Computed values

transition-state theory on ωB97M(2)//PBE0-D3(BJ) gives the gas-phase reaction Rh(iPr-amd)(chd) + H2 → RhH(chd) + HiPr-amd (chd: 1,3-cyclohexadiene, iPr-amd: N,N'-diisopropylacetamidinato) (remark: not checked against measurements; the saddle lies below the separated products; oxidative addition wasn't searched) a log10 of the rate per molecule in s⁻¹ under 100 Pa of the co-reactant (400 °C) of -1.8. DD-r2SCAN predicts that Pd on Ga's site in zinc-blende GaAs [F-43m] (net spin 3 μB at charge 0 and 2 μB at charge -1) (remark: the spin is unsure) has a mass-weighted displacement ΔQ between the charge states (0/-1) of 2.65 amu^½ Å and a largest displacement of an atom between the charge states (0/-1) of 0.09 Å. rev-vdW-DF2 gives SiH3CH3_ad on the CoSi(100) facet terminated by both Co and Si and already bearing CH3 at a surface density of 6.8 nm⁻² (1.17 nm² cell) (remark: this method missed its lab check on clean surfaces) an adsorption energy (negative if bound) of -0.45 eV. DFT-HSE06 gives Sc on Mg's site next to a vacancy of Mg in MgO [Fm-3m] (charge +2, spin 3/2, about C2v symmetry, nucleus: O with 6 Mg at 2.09 to 2.13 Å, 5.12 Å from the atom with the most spin, mean of 2 alike) a net p spin on the atom (in its PAW sphere) of 0.027 electrons. DFT-r2SCAN gives the Cl_O defect in a-In-Ga-Zn-O with a cation ratio of In:Ga:Zn = 1:4:1 (mean over sites) (remark: a learned potential made the glass; not checked against measurements; some of its traps are shallow in r2SCAN, and may ionise in a larger cell) a transition level below conduction band (+1/-1) of -0.65 eV. DFT-PBEsol gives the Σ7 (0001) twist grain boundary in hcp Ti (remark: the same calculation in r2SCAN missed its lab check) a grain boundary energy of 0.359 J/m². ωB97M-V//r2SCAN+rVV10 predicts that the reaction O-Cu(acac)* + H2O → O-Cu(OH)* + Hacac (co-reactant's ligand exchange; following O-H* + Cu(acac)2 → O-Cu(acac)* + Hacac; the grafted Cu is bonded to one O of the surface) on hydroxylated (101) surface of α-cristobalite SiO2, 4.9 OH nm⁻², all single silanols (1.63 nm² cell) (remark: not checked against measurements) has an adsorption energy before reaction (negative if bound) of -0.95 eV, a reaction energy (from the separated reactants to the separated products) of 1.04 eV, a reaction energy (from the separated reactants to the adsorbed products, before desorption) of 0.23 eV and a desorption energy of the gaseous product of 0.81 eV. DFT-HSE06 gives C on O's site next to C on O's site in α-Al2O3 [R-3c] (charge +1, spin 1/2, about C1 symmetry, nucleus: Al with 5 O at 1.83 to 2.06 Å and 1 C at 2.09 Å, 2.09 Å from the atom with the most spin) a quadrupole coupling eQVzz/h of ²⁷Al of -6.85 MHz, a field-gradient asymmetry η of 0.82, a net spin on the atom (in its Voronoi cell) of 0.061 electrons, a net s spin on the atom (in its PAW sphere) of 0.015 electrons, a net p spin on the atom (in its PAW sphere) of 0.024 electrons and a net d spin on the atom (in its PAW sphere) of 0.011 electrons. harmonic transition-state theory on optB88-vdW//rev-vdW-DF2 predicts that the reaction CH3CHCH* → CH3CCH* + H* on Al/Cu-terminated θ-CuAl2(101) (remark: the same calculation in rev-vdW-DF2 missed its lab check on barriers) has a log10 of the forward rate constant in s⁻¹ (200 °C) of 1.1, a log10 of the forward rate constant in s⁻¹ (300 °C) of 3.1, a log10 of the forward rate constant in s⁻¹ (400 °C) of 4.6 and a log10 of the backward rate constant in s⁻¹ (300 °C, per site at unit coverages) of 3.9. LAK on r2SCAN geometries predicts that a Zn atom (neighbours O at 1.88 and 1.94 Å; H at 1.66 Å; nearest metal Zn at 2.87 Å; 1.66 Å from the defect) at an O vacancy with one H 3.0 Å away (charge 0; as H on metal; the missing O was bonded to 2 In and 2 Zn; the metals nearest to the vacant site are In at 1.8 Å, Zn at 2.1 Å, Zn at 2.1 Å, Zn at 2.5 Å and Zn at 3.4 Å) in amorphous In-Ga-Zn oxide (In:Ga:Zn = 2:1:3) (remark: not checked against measurements; a learned potential made the glass; the structure isn't a minimum in HSE06; the isotropic part lacks core polarization; this form is never the stable one in HSE06) has an isotropic ⁶⁷Zn hyperfine coupling of 46.3 MHz, a principal ⁶⁷Zn hyperfine value (smallest in size) of 38.8 MHz, a principal ⁶⁷Zn hyperfine value (middle in size) of 42.1 MHz and a principal ⁶⁷Zn hyperfine value (largest in size) of 57.9 MHz. r2SCAN+rVV10//rev-vdW-DF2 predicts that AlCl3 adsorbed on Al/Sc-terminated Al3Sc(111) precovered with 4.3 N(CH3)2 per nm² (1.16 nm² cell) (remark: the same calculation in rev-vdW-DF2 missed its lab check on clean surfaces; the layer rearranges into a higher form than its reference, and a lower one may exist; it binds differently on the clean surface) has a change in adsorption energy from the clean surface (positive if weaker) of 0.44 eV. HSE06 on r2SCAN geometries gives an O atom (bonded to 3 In and 1 Zn; 3.15 Å from the defect) at an O vacancy with one H 2.6 Å away (charge -1; as H on metal; the missing O was bonded to 2 In and 2 Zn; the metals nearest to the vacant site are Zn at 1.6 Å, In at 1.9 Å, In at 2.1 Å, Zn at 2.5 Å and Zn at 3.5 Å) in amorphous 2:1:1 indium-gallium-zinc oxide (remark: such values missed their lab check; a learned potential made the glass; metals trap two of the electrons, and in HSE06 such forms are almost never as stable as charge +1) a quadrupole coupling C_Q of ¹⁷O of 1.46 MHz. r2SCAN on r2SCAN+rVV10 geometries predicts that 2H-MoS2 (P63/mmc) with Br on 1.56% of the S sites (5.8×10²⁰ cm⁻³) (bulk layered crystal, periodic array of neutral dopants, at the undoped r2SCAN+rVV10 lattice, site symmetry m, no spin-orbit coupling) (remark: not checked against measurements; another form is close in energy, and other methods may prefer it) has an energy of the conduction valley at K relative to the band edge (undoped host) of 0.064 eV and a change on doping in the energy of the conduction valley at K relative to the band edge of 0.030 eV. DFT-r2SCAN gives an O atom (bonded to 1 Ga and 3 Zn; 3.73 Å from the defect) at an O vacancy (charge +2; the missing O was bonded to 1 Ga and 3 Zn; nearest metals Ga at 1.8 Å, Zn at 2.2 Å, Zn at 2.3 Å, Zn at 2.3 Å and Zn at 3.1 Å) in non-crystalline Ga-Zn oxide of metal composition Ga:Zn = 1:2 (remark: not checked against measurements; a learned potential made the glass; without the cell's charged background, about 0.2 eV higher per unit of positive charge; with the core hole its sign may differ) an initial-state O 1s binding-energy shift (relative to its element's mean in the defect-free film) of 0.82 eV and an initial-state O 1s binding-energy shift (relative to the same atom without the defect) of 1.06 eV. r2SCAN+rVV10 predicts that an MFM capacitor at V = 0 (film: Pca21 Hf0.5Zr0.5O2 (001), both electrodes: TiN (111) with Ti termination) (8 cation planes thick, ordered alloy, rock-salt TiN strained to fit the film, abrupt single-domain model, polarization counted from cubic fluorite, polarized from bottom to top, with one added O atom between cation planes 4 and 5 from the bottom, one per 79 Å², neutral cell) (remark: not checked against measurements; the added atom left the layer that it was put in; the film became distorted at an interface) has a formation energy of the added O (relative to O2 at 0 K, uncorrected) of -4.93 eV, a number of electrons that the defect gives the bottom electrode's own atoms (Bader) of -0.03, a number of electrons that the defect gives the top electrode's own atoms (Bader) of 0.03 and a Bader charge of the added O of -1.29 e. DFT-r2SCAN predicts that a Ga atom (bonded to 5 O at 1.91 to 2.14 Å) in glassy Ga2O3 (defect-free, quenched sample 5) (remark: such values missed their lab check; a learned potential made the glass) has a quadrupole coupling C_Q of ⁷¹Ga of 16.0 MHz and a field-gradient asymmetry η of 0.60. RPBE gives the (112)[1-10] symmetric tilt grain boundary in C11b MoSi2 (pulled along its normal at 0 K with the lateral lattice held, 42-site bicrystal 4.5 Å across at its narrowest with boundaries 14 Å apart, 450 eV cutoff) (remark: not checked against measurements; usually a few % past an instability) an ideal tensile strength (the highest normal stress) of 22.8 GPa. HSE06 on r2SCAN geometries gives a Zn atom (neighbours O at 1.91, 1.98, 1.99 and 2.32 Å; nearest metal Ga at 2.91 Å; 4.74 Å from the defect) at an O vacancy with one H 2.4 Å away (charge 0; as H on metal; the missing O was bonded to 2 In, 1 Ga and 1 Zn; the metals nearest to the vacant site are In at 2.0 Å, In at 2.0 Å, In at 2.6 Å, In at 3.3 Å and Ga at 3.5 Å) in amorphous 5:1:3 indium-gallium-zinc oxide (remark: a learned potential made the glass; the structure isn't a minimum in HSE06; it may ionize in a larger cell; this form is never the stable one in HSE06) a net s spin on the atom (in its PAW sphere) of 0.008 electrons, a net p spin on the atom (in its PAW sphere) of 0.004 electrons and a net d spin on the atom (in its PAW sphere) of 0.000 electrons. rev-vdW-DF2//r2SCAN+rVV10 gives the reaction N-H* + SiH3(NiPr2) → N-SiH3* + HNiPr2 (first ligand exchange) on TiN(111), with a full layer of NH in the places of the next N (0.93 nm² cell) (remark: not checked against measurements) an adsorption energy before reaction (negative if bound) of -0.46 eV, a reaction energy (from the separated reactants to the separated products) of -0.78 eV, a reaction energy (from the separated reactants to the adsorbed products, before desorption) of -1.15 eV and a desorption energy of the gaseous product of 0.37 eV. DFT-HSE06 predicts that interstitial Ta in wurtzite gallium mononitride [P63mc] (net spin 1 μB at charge +2 and 0 μB at charge +1, in a metastable form at charge +2) (remark: the same atoms are lower as another defect; such values missed their lab check) has an emission width at 0 K (electron capture at charge +2) of 0.32 eV and an emission width at 0 K (hole capture at charge +1) of 0.28 eV. LAK on r2SCAN geometries gives an In atom (bonded to 5 O; 3.20 Å from the defect) at interstitial H (charge -1; as H on metal; nearest metals In at 1.8 Å, In at 2.0 Å, Zn at 2.4 Å, Zn at 2.7 Å and In at 3.2 Å) in amorphous In-Ga-Zn oxide (In:Ga:Zn = 2:1:2) (remark: such values missed their lab check, which had only other elements; a learned potential made the glass; usually not the lowest form at this charge) a quadrupole coupling C_Q of ¹¹⁵In of -114 MHz. DFT-r2SCAN gives an O atom (bonded to 1 In and 3 Zn; to 1 In and 2 Zn without the defect; 2.84 Å from the defect) at an O vacancy holding two H (charge 0; as two H on metals; the missing O was bonded to 2 In and 1 Zn; nearest metals Zn at 1.8 Å, In at 1.9 Å, In at 2.4 Å, In at 3.1 Å and Zn at 3.6 Å) in non-crystalline In-Zn oxide of metal composition In:Zn = 1:2 (remark: not checked against measurements; a learned potential made the glass; with the core hole its sign may differ) an initial-state O 1s binding-energy shift (relative to its element's mean in the defect-free film) of -0.39 eV and an initial-state O 1s binding-energy shift (relative to the same atom without the defect) of -0.03 eV. PBEsol on HSE06 geometries predicts that W on Hf's site next to a vacancy of Hf in HfZrO4 [Pc] (polar orthorhombic phase, Hf and Zr in alternate (001) planes, charge -3, spin 1/2, about C1 symmetry, nucleus: Zr with 7 O at 2.03 to 2.26 Å, 3.42 Å from the atom with the most spin) (remark: hardly checked against measurements for such a metal; the isotropic part is numerically unsure by about 3 MHz; the isotropic part lacks core polarization) has an isotropic ⁹¹Zr hyperfine coupling a of -6.52 MHz. r2SCAN+rVV10 predicts that one Cl2 molecule in phosphosilicate glass with one P to eight Si (modelled as Si32P4O74) (at one cell's bottleneck, in a ring of 9 Si, 1 P and 10 O atoms, centred 2.17 Å from the nearest atom of the undisturbed glass, closest contact Cl to O 2.72 Å, at the transition state) (remark: the glass is a bond-switching model) has a Bader charge of the molecule of 0.00 e, a bond length in the molecule of 1.976 Å, a largest displacement of an atom of the glass of 1.14 Å and a strain energy of the glass of 0.95 eV.